Simulation summary

Hf2P (P-62m, #189)
functional: r2SCAN+rVV10
magnetic moment: 0.00 μB/atom

Ca2Ga(CN2)2N (Pmmn, #59)
functional: r2SCAN
magnetic moment: 0.00 μB/atom